Calculations on PbZn3Te4 (P-43m) with HSE06 yield a formation energy of -0.43 eV/atom.
With r²SCAN+D3(BJ), we obtain for tetragonal GaRu2Sc3 (P4/mmm, No. 123) a formation energy of -0.72 eV/atom.
Calculations on triclinic As4MgO8 (P-1, No. 2) with HSE06 (remark: doubtful: it relaxed to a cell whose proportions differ from the given one's by over 8%) yield a formation energy of -1.25 eV/atom.
Calculations on triclinic Al9Ni2Ti (P-1, No. 2) with PBEsol yield a formation energy of -0.23 eV/atom.